DFT results

At the LDA level, a 2D slab of CdSiSeTe2 (two monolayers stacked with a 180° twist, tellurium above selenium) (remark: doubtful) shows a work function of 4.84 eV.

According to HSE06, a 2D slab of carbon (two stacked monolayers, same orientation, carbon over hollow sites) (remark: doubtful) has a work function of 4.33 eV.